Sn2Ge2SeS2Te (Pm) by hybrid DFT (HSE06) (remark: doubtful: it includes the strain energy of another functional's geometry) → mixing enthalpy with respect to Pm Sn2Ge2Se3Te and Pm Sn2Ge2S3Te 1.990 meV atom⁻¹
ordered Sn0.5Ge0.5Se0.5S0.25Te0.25 (Pm) by rSCAN (remark: doubtful: it includes the strain energy of another functional's geometry) → mixing enthalpy with respect to Pm Sn2Ge2Se3Te and Pm Sn2Ge2S3Te -3.203 meV atom⁻¹